a short-circuited TiN(111)/Hf₀.₅Zr₀.₅O₂(001)/TiN(111) capacitor with a polar Pca2_1 film and Ti-terminated electrodes (8 cation planes thick, ordered alloy, rock-salt TiN strained to fit the film, single domain, polarization counted from cubic fluorite, with Sn in place of all the outermost cations at its top interface, polarized away from the top interface, at the interface that the polarization points toward) was studied in r2SCAN+rVV10 (remark: not checked against measurements; an interface reacted; the film became distorted at an interface; the film reconstructed here), where its interlayer spacing between the last cation layer of the film and the first electrode layer equals 2.67 Å, its buckling of the first electrode layer equals 0.15 Å, its area-normalized Bader charge of the adjacent half-electrode equals 5.96 e/nm², its average atoms-in-molecules (AIM) charge q(O) of the film's outermost oxygen equals -1.41 e and its greatest out-of-plane protrusion of the film's O atoms past its interfacial cation layer equals 1.60 Å.
Within HSE06 on r2SCAN geometries, an O atom (neighbours Ga at 1.93 Å (which has 3 O), Zn at 1.96 Å (4 O), In at 2.13 Å (5 O), Zn at 2.25 Å (5 O); 3.06 Å from the defect) at an O vacancy (charge 0; the missing O was bonded to 2 Ga and 1 Zn; nearest metals Ga at 1.5 Å, Ga at 1.7 Å, Zn at 2.0 Å, Zn at 3.5 Å and Ga at 3.6 Å) in amorphous phase of In-Ga-Zn-O with 1:1:2 cation stoichiometry (remark: such values missed their lab check; a learned potential made the glass) is found to have a ¹⁷O NMR quadrupolar coupling parameter C_Q of 2.85 MHz and an EFG asymmetry parameter η of 0.30.
W(NtBu)2(NMe2)2 adsorbed on bare Al(111) (molecular adsorbate, areal density 0.69 nm⁻²) was studied in r2SCAN+rVV10, where its shortest W(adsorbate)-Al(surface) bond length equals 3.16 Å, its shortest N(adsorbate)-Al(surface) bond length equals 2.03 Å, its largest change in tungsten-nitrogen bond length on adsorption equals 0.239 Å and its largest change in carbon-nitrogen bond length on adsorption equals 0.030 Å.
Within optB88-vdW//rev-vdW-DF2, the reaction HCOOH* → HCOO* + H* on Ru(10-15) precovered with 1.8 (EtCp) per nm² (1.69 nm² cell) (remark: not checked against measurements; an adsorbed state may be short-lived) is found to have a ΔE of reaction with adsorbates at infinite separation of -1.37 eV.
Within optB86b-vdW on r2SCAN geometries, dissolved Cd in TaN (P-6m2) (rich limits set by the pure elements or spontaneous vacancies, ignoring other compounds) (remark: the same calculation in r2SCAN missed its lab check; a structure wasn't relaxed in its final electronic state) is found to have an activation energy for Ta-vacancy-mediated diffusion at equilibrium under Ta-rich conditions, referenced to the most stable site of 6.50 eV and an equilibrium activation energy for diffusion by the Ta vacancy mechanism, relative to its most stable site (N-rich limit) of 3.83 eV.
Within r2SCAN meta-GGA, Co at the coherent interface of Rh(111) with Ru(0001) (one solute atom per 0.75 nm², matched at 1:1 surface cells, rotated by 0°, Ru strained by -0.6% and -0.6%) (remark: this method missed its lab check; an idealized interface, with no sites tried inside the Ru; the host has moments that may be an artifact; the conductor would break within itself first) is found to have a change in ideal work of separation per segregant atom, Rice-Wang thermodynamic model, segregant on the Ru fracture surface (negative if embrittling) of 0.67 eV and a ΔW_sep (solute on the Ru fracture surface) of 0.14 J/m2.
A C atom (in C11H10Co2O5; bonded to O and Co; one of 3 alike) of the adsorbed product of the step CCTBA → CO* + C11H10Co2O5* (CCTBA dissociates at its Co-C bond) on bare Ir(111) (coverage 0.98 per nm²) was studied in RPBE ΔSCF on r2SCAN+rVV10 geometries (remark: its lab check passed, but had no case like this; the product may have lower forms; a charge-transfer final state, so the main line may lie higher), where its C 1s core-level binding energy relative to EF (calibrated against one experimental peak) equals 286.04 eV.
An O atom (bonded to 2 In and 1 Ga; 3.24 Å from the defect) at an O vacancy holding one H (charge -1; as H on metal; the missing O was bonded to 2 In and 2 Ga; nearest metals In at 1.6 Å, In at 2.1 Å, Ga at 2.2 Å, Ga at 2.3 Å and Zn at 3.4 Å) in amorphous phase of In-Ga-Zn-O with 2:3:1 cation stoichiometry was studied in r2SCAN meta-GGA (remark: such values missed their lab check; a learned potential made the glass; metals trap two of the electrons, and in HSE06 such forms are almost never as stable as charge +1), where its ¹⁷O NMR quadrupolar coupling parameter C_Q equals 6.72 MHz and its EFG asymmetry parameter η equals 0.28.
the reaction Ta(cyclo[CCHCHCHCH])(Cp)* → Ta(Cp)* + cyclo[CCHCHCHCH]* on Si-terminated TaSi2(10-12) was studied in harmonic transition-state theory on RPBE//rev-vdW-DF2 (remark: an adsorbate's ring lies on the surface, and has nearly left its metal), where its log10 k_fwd (s⁻¹) at 200 °C equals 5.5, its log10 k_fwd (s⁻¹) at 300 °C equals 6.9 and its log10 k_fwd (s⁻¹) at 400 °C equals 7.9.
Within r2SCAN+rVV10, h-BN-like BeO with 41.7% Zn substitution on the cation sublattice, layers constrained to be planar (unstressed, disorder represented by a single Be₂₈Zn₂₀O₄₈ quasirandom cell) (remark: not checked against measurements) is found to have a lattice parameter a of 2.993 Å and a lattice constant c of 4.686 Å.
Within r2SCAN on HSE06 geometries, Ni on Al's site in α-Al2O3 (R-3c) (charge -1, spin 1, about C3 symmetry, nucleus: Al with 6 O at 1.82 to 1.98 Å, 3.52 Å from the atom with the most spin, mean of 3 alike) (remark: the isotropic part lacks core polarization) is found to have an isotropic hyperfine parameter a for ²⁷Al of 1.40 MHz and an axial part b of the aluminum-27 hyperfine interaction (A∥ = A_iso + 2b) of 0.49 MHz.
The O atom (of those within 4 Å) whose 1s level changes most at an O vacancy holding one H (charge +1) in amorphous Ga₂O₃ (a-Ga₂O₃) was studied in r2SCAN ΔSCF (remark: not checked against measurements; a learned potential made the glass; without the cell's charged background, about 0.2 eV higher per unit of positive charge; some sites include a lasting rearrangement of the glass), where its avg. ΔBE(O 1s) (24 sites, vs. mean O BE of the defect-free film) equals 0.39 eV, its O 1s core-level shift (CLS) from the mean O 1s BE of the defect-free film, minimum across 24 sites equals -1.04 eV and its O 1s binding energy minus its mean over O atoms in the defect-free film, highest of 24 sites equals 1.18 eV.
gaseous GeF (name: fluorogermylidyne radical) was studied in binary-encounter-Bethe (BEB) theory on G0W0 levels//ωB97X-D3(BJ) (remark: not checked against measurements), where its electron-impact total ionization cross section (TICS) at 50 eV equals 4.61 Å², its electron-impact total ionization cross section (TICS) at 70 eV equals 4.79 Å², its electron-impact total ionization cross section (TICS) at 100 eV equals 4.64 Å², its electron-impact total ionization cross section (TICS) at 200 eV equals 3.71 Å², its electron-impact total ionization cross section (TICS) at 500 eV equals 2.22 Å² and its electron-impact total ionization cross section (TICS) at 1000 eV equals 1.36 Å².
Within HISS, missing O atom near the interface of amorphous La₂O₃ with amorphous SiO₂ (within a-La₂O₃, 4.0 Å beyond interface 2, first shell of 4 La) (remark: one site in one model; the glass itself may hold the carrier; the defect moves or rebonds away from this site; not converged with the cell's size; a lower structure may be missing; the same calculation in HSE06 missed its lab check) is found to have an ε(+2/0) − E_VBM, a-La₂O₃ of 4.81 eV.
The P-H pair (P_Si–Hᵢ) in hafnium orthosilicate (I4₁/amd, #141) (in the q = -2 charge state) was studied in r2SCAN meta-GGA (remark: such values missed their lab check; the frozen core may make Si's shifts 10 to 20% too large), where its defect-induced change in the 2p binding energy of one silicon atom 1.9 Å from the center of the defect (initial-state model, relative to the perfect crystal) equals -0.98 eV and its defect-induced change in the 2p binding energy of one silicon atom 3.8 Å from the center of the defect (initial-state model, relative to the perfect crystal) equals -0.40 eV.
The band of the twist of SiH2 bonded to Cl and Si (one mode per cell) at the reacting site after the step SiH2Cl2(g) → SiH2Cl* + Cl* (at two neighbouring top atoms (bare Si and bare Si)) on (111)-oriented silicon with hydrogen surface termination outside the reaction site (supercell cross-section 1.2 nm²) was studied in DFT (PBEsol) (remark: not checked against measurements; the product may have lower forms), where its surface-normal component of the infrared intensity per cell equals 0.2 km/mol.